Simulation summary

According to DFT-LDA, InGaAl4Sb2As4 [No. 8] (remark: doubtful: it includes the strain energy of another functional's geometry) has a formation energy of -0.3 eV per atom. At the r²SCAN level, Li9BiSb2 [No. 71] shows a formation energy of -0.7 eV per atom. According to r²SCAN, TaRh [No. 10] has a formation energy of -0.5 eV per atom. According to r²SCAN, GaAl2P3 [No. 9] has a formation energy of -0.7 eV per atom. At the DFT-LDA level, Pt6Zn8Al [No. 148] (remark: doubtful: it includes the strain energy of another functional's geometry) shows a formation energy of -0.4 eV per atom. According to PET-MAD-S 1.6 (machine-learned potential), In4GaP4As [No. 119] has a formation energy of -0.4 eV per atom. According to HSE, TiVGe [No. 139] (remark: doubtful: it includes the strain energy of another functional's geometry) has a formation energy of -0.7 eV per atom. According to r2SCAN+D3(BJ), Bi4Te4SeS [P2/m] has a formation energy of -0.3 eV per atom.